First-principles data

At the r²SCAN level, K₃MnSe₄ (space group I4̄3m, cubic) shows a maximum on-site magnetic moment of 2.28 μ_B, a magnetization of 0.00 T and a FM stabilisation energy against the most favourable competing order of -12 meV per magnetic atom. At the r2SCAN+U level, CaNi₃CoO₈ (space group C2/m, monoclinic) shows a maximum on-site magnetic moment of 0.93 μ_B, a magnetization of 0.08 T and a FM stabilisation energy against the most favourable competing order of 140 meV per magnetic atom. According to r²SCAN, LuZrFe4 (space group F-43m) has a maximum on-site magnetic moment of 2.51 μ_B, a magnetization of 0.90 T and an absolute DOS spin polarization at E_F of 5 %. At the r²SCAN level, LuUAs₂ (space group R3̄m, rhombohedral) shows a maximum on-site magnetic moment of 2.38 μ_B, a magnetization of 0.00 T, an absolute DOS spin polarization at E_F of 0.0 % and a FM stabilisation energy against the most favourable competing order of -15 meV per magnetic atom.